Computed values

Within HSE06 (relaxed in HSE06), an interstitial O2 molecule in amorphous Ga-Zn oxide (Ga:Zn = 5:1) (Fermi level at the conduction band minimum, against O2 gas) (remark: a learned potential made the glass; not checked against measurements, and a related check on crystals missed; without dispersion) is found to have a standard deviation of the energy of formation at charge 0 across sites neighbouring voids of 0.25 eV, a standard deviation of the energy of formation at charge -1 across sites neighbouring voids of 0.38 eV and a standard deviation of the energy of formation at charge -2 across sites neighbouring voids of 0.32 eV.
one added water molecule (whole or as two hydroxyls) in amorphous In-Ga oxide (In:Ga = 1:5) (Fermi level at the conduction band minimum, against water vapour) was studied in HSE06 (relaxed in HSE06) (remark: a learned potential made the glass; not checked against measurements, and a related check on crystals missed; without dispersion), where its formation-energy standard deviation over sites beside voids, charge 0, dissociated as 2 OH equals 0.29 eV and its formation-energy standard deviation over sites beside voids, charge 0, non-dissociated molecule equals 0.22 eV.
Within HSE06 (relaxed in HSE06), molecular O₂ at an interstitial site in a-Ga-Zn-O (Ga:Zn atomic ratio 2:1) (vs. gas-phase O₂, Fermi level set to the CB edge) (remark: a learned potential made the glass; not checked against measurements, and a related check on crystals missed; without dispersion) is found to have a standard deviation of the energy of formation at charge 0 across sites neighbouring voids of 0.34 eV, a standard deviation of the energy of formation at charge -1 across sites neighbouring voids of 0.33 eV and a standard deviation of the energy of formation at charge -2 across sites neighbouring voids of 0.50 eV.
one added water molecule (whole or as two hydroxyls) in amorphous In-Ga-Zn oxide (In:Ga:Zn = 1:1:2) (Fermi level at the conduction band minimum, against water vapour) was studied in HSE (remark: a learned potential made the glass; not checked against measurements, and a related check on crystals missed; without dispersion), where its formation-energy standard deviation over sites beside voids, charge 0, dissociated as 2 OH equals 0.36 eV.